Computed values

4H-SiC [P63mc], Ga on Si's site next to a vacancy of Si, in the lowest form on its migration path by HSE06 hybrid DFT (remark: a rival form or path lies close; the pair may not be bound; not checked against measurements) -> defect relaxation volume in charge state -1 at EF = E_VBM -4.7 Å³, relaxation volume for q = -1, EF at the CBM -5.0 Å³
HfO2 [Pca21], interstitial W, in the lowest form on its migration path by HSE06 hybrid DFT (remark: not checked against measurements) -> defect relaxation volume in charge state +2 at EF = E_VBM 16.2 Å³, relaxation volume for q = +2, EF at the CBM 19.0 Å³